DFT results

## Ba2AuAs (Fm-3m)
hybrid DFT (HSE06) results
average volume per atom: 31.9 Å^3/atom

## SrNiZnGa (R3m)
DFT-PBEsol results
average volume per atom: 20.6 Å^3/atom